compound & system & functional & remark & relaxation volume (charge -1, Fermi level at the valence band top) [Å³] & relaxation volume (charge -1, Fermi level at the conduction band bottom) [Å³] & slope of the formation energy with tensile biaxial strain in the (001) plane (charge -1, Fermi level at the valence band top) [meV/%] & slope of the formation energy with tensile strain under uniaxial stress along [100] (charge -1, Fermi level at the valence band top, minimum over orientations) [meV/%] & slope of the formation energy with tensile strain under uniaxial stress along [100] (charge -1, Fermi level at the valence band top, maximum over orientations) [meV/%] \\
\hline
4H-carborundum & beryllium-gallium pair (BeSi–GaSi), in its lowest form at each charge & DD-r2SCAN & the spin is unsure; not checked against measurements & 4.1 & 3.7 & -25 & -54 & 67 \\